Computed values

Within PBEsol, tetragonal Mn3MgSe4 (P-4m2) (remark: doubtful) is found to have an electron band mass of 1.77 m_e.

monoclinic ordered In0.25Al0.75P (Pm) was studied in PBEsol, where its electron band mass equals 0.32 m_e.